DFT results

## short-circuited Mo(110)/Hf0.5Zr0.5O2(001)/Mo(110) capacitor with a polar Pca2_1 film, 8 cation planes thick, ordered alloy, bcc Mo strained to fit the film, abrupt single-domain model, polarization counted from cubic fluorite, polarized from bottom to top, with one O vacancy in the outermost layer at the top interface, one per 79 Å², neutral cell
r²SCAN+rVV10 results
remark: not checked against measurements
vacancy–Zr NN distance in the optimized structure: 2.23 Å
vacancy–O NN distance in the optimized structure: 2.12 Å
vacancy–Mo NN distance in the optimized structure: 2.08 Å
vacancy–Hf NN distance in the optimized structure: 2.37 Å